DFT results

1. FeCuGe in P4/nmm: DFT-r2SCAN ε2 at 3 eV excluding the intraband (Drude) term 14, ε2 at 5 eV excluding the intraband (Drude) term 9.5
2. CrInMn2N in P4/mmm, No. 123: DFT-r2SCAN ε2 at 0.5 eV excluding the intraband (Drude) term 35, ε2 at 0.75 eV excluding the intraband (Drude) term 30, ε2 at 1 eV excluding the intraband (Drude) term 26, ε2 at 1.25 eV excluding the intraband (Drude) term 22, ε2 at 1.5 eV excluding the intraband (Drude) term 26, ε2 at 2 eV excluding the intraband (Drude) term 17
3. InRh4Y3 in P4/mmm, No. 123: DFT-r2SCAN ε2 at 0.5 eV excluding the intraband (Drude) term 62, ε2 at 0.75 eV excluding the intraband (Drude) term 46, ε2 at 1 eV excluding the intraband (Drude) term 40, ε2 at 1.25 eV excluding the intraband (Drude) term 25, ε2 at 1.5 eV excluding the intraband (Drude) term 19, ε2 at 2 eV excluding the intraband (Drude) term 13
4. GaRhZn2 in P63/mmc, No. 194: DFT-r2SCAN ε2 at 0.5 eV excluding the intraband (Drude) term 50, ε2 at 0.75 eV excluding the intraband (Drude) term 38, ε2 at 1 eV excluding the intraband (Drude) term 19, ε2 at 1.25 eV excluding the intraband (Drude) term 11, ε2 at 1.5 eV excluding the intraband (Drude) term 9.3, ε2 at 2 eV excluding the intraband (Drude) term 9.7
5. AlCu2Mg3 in Fd-3m, No. 227: DFT-r2SCAN ε2 at 0.5 eV excluding the intraband (Drude) term 86, ε2 at 0.75 eV excluding the intraband (Drude) term 118, ε2 at 1 eV excluding the intraband (Drude) term 79, ε2 at 1.25 eV excluding the intraband (Drude) term 67, ε2 at 1.5 eV excluding the intraband (Drude) term 55, ε2 at 2 eV excluding the intraband (Drude) term 25
6. AlIrMgNi in F-43m, No. 216: DFT-r2SCAN ε2 at 3 eV excluding the intraband (Drude) term 9.2, ε2 at 5 eV excluding the intraband (Drude) term 6.9
7. Au2Ca5Pt2 in Cmce, No. 64: DFT-r2SCAN ε2 at 3 eV excluding the intraband (Drude) term 5.2, ε2 at 5 eV excluding the intraband (Drude) term 4.9
8. CaIr2TiZr in I-4m2, No. 119: DFT-r2SCAN ε2 at 0.5 eV excluding the intraband (Drude) term 44, ε2 at 0.75 eV excluding the intraband (Drude) term 24, ε2 at 1 eV excluding the intraband (Drude) term 18, ε2 at 1.25 eV excluding the intraband (Drude) term 15, ε2 at 1.5 eV excluding the intraband (Drude) term 15, ε2 at 2 eV excluding the intraband (Drude) term 14
9. AgCa2Sb in P4/mmm, No. 123: r2SCAN+rVV10 ε2 at 3 eV excluding the intraband (Drude) term 8.9, ε2 at 5 eV excluding the intraband (Drude) term 5.8
10. Cu6MgS6 in R-3m, No. 166: DFT-r2SCAN ε2 at 3 eV excluding the intraband (Drude) term 1.9, ε2 at 5 eV excluding the intraband (Drude) term 7.1
11. BPt2 in Fm-3m, No. 225: DFT-r2SCAN ε2 at 3 eV excluding the intraband (Drude) term 13, ε2 at 5 eV excluding the intraband (Drude) term 10
12. Ir6NiRu2 in C2/m, No. 12: DFT-r2SCAN ε2 at 3 eV excluding the intraband (Drude) term 21, ε2 at 5 eV excluding the intraband (Drude) term 6.2